| formula | symmetry | case | theory | remark | isotropic HFCC for ¹³C [MHz] | dipolar ¹³C hyperfine coupling constant T (A∥ = a_iso + 2T) [MHz] |
|---|---|---|---|---|---|---|
| 4H-carborundum | P6₃mc | substitutional Os on the Si site, 4H polytype, charge +1, spin 1/2, on the quasi-cubic site of Si, about Cs symmetry, nucleus: C with 4 Si at 1.87 to 1.89 Å, 4.38 Å from the atom with the most spin, mean of 2 alike | r2SCAN on HSE06 geometries | in a test radical the isotropic part was over 25% off the all-electron value | 2.88 | 1.00 |
| C | Fd-3m | Be on C's site next to interstitial H, charge 0, spin 1/2, about Cs symmetry, nucleus: C with 4 C at 1.53 to 1.55 Å, 2.42 Å from the atom with the most spin, mean of 2 alike | r2SCAN on HSE06 geometries | probably depends on the cell's size; in a test radical the isotropic part was over 25% off the all-electron value | 13.7 | 4.54 |